Computed values

We ran r²SCAN on O<sub>6</sub>Sn<sub>5</sub> (Cc) and found that its net magnetization is 0.0 μB per atom.
We ran HSE06 on H<sub>6</sub>MoSr<sub>2</sub> (R-3m) (remark: the magnetic order is undecided) and found that its net magnetization is 0.2 μB per atom.
We ran r²SCAN on MgNZr<sub>2</sub> (P6<sub>3</sub>/mmc) and found that its net magnetization is 0.0 μB per atom.
We ran optB86b-vdW on Mo3SClF23 (P1) and found that its net magnetization is 0.0 μB per atom.
When IMo<sub>3</sub>Te<sub>3</sub> (R-3) is calculated with r²SCAN, the net magnetization is 0.0 μB per atom.
When antimony trioxide (P2<sub>1</sub>/c) is calculated with r²SCAN, the net magnetization is 0.0 μB per atom.
We ran r2SCAN+rVV10 on Ho<sub>3</sub>Li<sub>4</sub>ScTe<sub>8</sub> (P-3m1) (remark: 4f moments left out) and found that its net magnetization is 0.0 μB per atom.
We ran r2SCAN+rVV10 on copper(II) selenide (P6<sub>3</sub>mc) and found that its net magnetization is 0.0 μB per atom.
When F<sub>6</sub>N<sub>2</sub>Zr<sub>3</sub> (P-62m) is calculated with HSE06, the net magnetization is 0.0 μB per atom.
When Zr5PbB8Bi (P3m1) is calculated with r2SCAN+rVV10, the net magnetization is 0.0 μB per atom.
We ran r2SCAN+rVV10 on Ni<sub>3</sub>Te (P6<sub>3</sub>/mmc) (remark: the magnetic order is undecided) and found that its net magnetization is 0.2 μB per atom.
When cupric oxide (P4<sub>2</sub>/mmc) is calculated with r²SCAN, the net magnetization is 0.0 μB per atom.